Calculated properties

According to r2SCAN+rVV10//rev-vdW-DF2, the splitting of adsorbed Ta(NH3)F4 into adsorbed Ta(NH2)F4 and one hydrogen adatom on the nitrogen-terminated (10-11) plane of epsilon-phase TaN (remark: this method puts whole depositions too far uphill) has a reaction energy (each species adsorbed separately) of -1.13 eV.
According to r2SCAN+rVV10, TiO2 (anatase, 8 f.u.) with Sc on 1 of the Ti sites and F on 1 of the O sites (lowest arrangement found, stress-free, space group Cmm2, the ideal anatase cell's axes a ≤ b) (remark: not checked against measurements) has a lattice constant a of 3.793 Å, a lattice constant b of 3.808 Å, a lattice constant c of 9.690 Å and a volume per formula unit of 34.99 Å³.
At the ωB97M-V without VV10//ωB97X-D3(BJ) level, gaseous AlHMeCl (name: chlorohydrido(methyl)aluminium) (remark: not checked against measurements) shows a mean static electronic polarizability of 8.02 Å³.
According to r2SCAN on HSE06 geometries, C on O's site next to Ga on Si's site in alpha-quartz SiO2 (space group P3221) (charge 0, spin 1/2, about C1 symmetry, nucleus: O with 1 C at 1.38 Å and 1 Si at 1.64 Å, 1.38 Å from the atom with the most spin) has a quadrupole coupling eQVzz/h of ¹⁷O of -9.80 MHz and a net spin on the atom (in its Voronoi cell) of 0.123 electrons.
According to r2SCAN+rVV10, the reaction Si-N + HF → Si-F + H-N of one molecule with one Si-N bond in amorphous Si36N22C28H54 (SiCN:H, [H] = 39 at.%) (at one 1.73 Å bond picked as typical, with the attacked Si bonded to 1 H and 3 N, and the leaving N to 3 Si at angles of 100° and 131° to the bond, in the product) (remark: the glass is a bond-switching model; the attacked bond doesn't fully break) has a Bader charge of the attacked Si of 3.07 e, a Bader charge of the leaving N of -1.95 e, a Bader charge of the molecule's F of -0.87 e and a Bader charge of the transferred H of 0.40 e.
At the B2GP-PLYP-D3(BJ)//ωB97X-D3(BJ) level, gaseous Mo(O)Me (name: methyloxomolybdenum) (remark: not checked against measurements; spin-contaminated) shows a vertical electron affinity of 0.93 eV.
According to PBE0-D3(BJ)//ωB97X-D3(BJ), the gas-phase dissociative electron attachment e⁻ + InH(NH2)2 → In(NH2)2 + H⁻ (remark: not checked against measurements) has a thermochemical threshold energy at 0 K of 2.30 eV.
According to r2SCAN-D4//PBE0-D3(BJ), the gas-phase reaction SiMe2(OMe)2 + HF → SiMe2F(OMe) + MeOH (remark: not checked against measurements) has a reaction enthalpy at 298 K of -45.1 kJ/mol.